First-principles data

Within SevenNet-l3i5 (machine-learned potential), VNb (010) (Cmmm) (18.6 Å film) is found to have a surface formation energy of 1.71 J m-2.
The (0001) surface of SnO2 (P3221) (8.4 Å film) was studied in DFT (PBE) (remark: doubtful: it includes the strain energy of another functional's geometry), where its surface formation energy equals 0.69 J m-2.
TlScSe2 (11-20) (R-3m) (7.8 Å film) was studied in DFT (PBE) (remark: doubtful: it includes the strain energy of another functional's geometry), where its surface formation energy equals 0.45 J m-2.
β-TaNO (001) (10.3 Å film) was studied in DFT (r2SCAN), where its surface formation energy equals 1.84 J m-2.
Within PET-OMAD-S (machine-learned potential), dihafnium sulfide (10-10) (P63/mmc) (11.6 Å film) is found to have a surface formation energy of 1.97 J m-2.
AlRu2Nb (110) (P4/mmm) (6.5 Å film) was studied in CHGNet 0.3.0 (machine-learned potential), where its surface formation energy equals 1.28 J m-2.
RuTiO4 (100) (P-421m) (9.3 Å film) was studied in DFT (PBE), where its surface formation energy equals 1.06 J m-2.
Within MACE-MPA-0 (machine-learned potential), the (111) surface of fluorite-type Al2Cu (Fm-3m) (9.9 Å film) is found to have a surface formation energy of 1.14 J m-2.